Computed values

Crystal & Symmetry & System & Method & Remark & Result \\
\hline
Ti$_{3}$Mo & Cmcm, No. 63 & - & EAM (force field) & without LO-TO splitting & highest phonon wavenumber at q = 0 (without LO–TO splitting) 307 1/cm \\
C$_{30}$H$_{12}$S$_{4}$ & P$\bar{1}$, No. 2 & - & HSE06+D3(BJ) & - & calculated smallest valence-to-conduction band gap at the same k-point 1.465 eV \\
Ti$_{3}$Pd$_{5}$ & P4/mmm, No. 123 & under an applied pressure of 15 GPa & DFT-HSE06 & - & mean atomic volume 14.2 Å³/atom \\
Pd6CoAl2 & Fmmm & -1% biaxial strain in the (001) plane & PET-OMat-S (machine-learned potential) & - & strain energy 1.910 meV atom⁻¹; average in-plane normal stress (+ tensile, − compressive) -2.194 GPa \\
Y$_{3}$ScGeBiSe$_{2}$ & Pm, No. 6 & keeping the Y$_{3}$ScGeBiTe$_{2}$ lattice & DFT-HSE06 & - & calculated band-gap energy 0.00 eV \\
Lu2TaNbN4O2 & Pm & - & DFT-r2SCAN & doubtful & reciprocal of the direction-averaged inverse hole effective mass 1.557 m_0 \\
Ta$_{3}$NbCo$_{8}$Ga$_{4}$ & Pm$\bar{3}$m, No. 221 & alternating spin-up and spin-down (110) planes & DFT-PBEsol & doubtful: the cells may differ in a second way, such as a distortion that only some of them made, so their differences needn't come from the stated change & density of states N(E) averaged over approximately E$_{F}$ ± 0.4 eV 0.883 states/eV per atom; E − E(FM start) 45.56 meV per Co atom \\
ScGeBiTe4 & - & sheet, +1.5% biaxial strain in its plane & GW (G0W0 from PBEsol) & doubtful: the step to a band edge, which was taken from another method's bands, may not hold here & calculated band-gap energy 1.28 eV \\
Sc$_{3}$InGaN$_{5}$ & Imm2, No. 44 & -4.5% isotropic strain within the (001) plane & DFT-PBEsol & - & mean atomic volume 10.5 Å³/atom \\
PdAg$_{2}$CuIn$_{2}$ & P3m1, No. 156 & keeping the NiAg$_{2}$CuIn$_{2}$ lattice & SOGGA & - & density of states N(E) averaged over approximately E$_{F}$ ± 0.2 eV 0.249 states/eV per atom \\
Ta$_{2}$Co & I4/mcm, No. 140 & +1.5% [110] uniaxial strain & DFT-r2SCAN & doubtful: the average over energy may be far from the value at the Fermi level itself, and can even change the other way & density of states N(E) averaged over approximately E$_{F}$ ± 0.2 eV 0.832 states/eV per atom \\
C$_{5}$H$_{8}$Cl$_{8}$V$_{2}$O$_{5}$ & P2$_{1}$/c, No. 14 & - & r2SCAN+D3(BJ) & - & mean first-shell distance at the V site 2.112 Å \\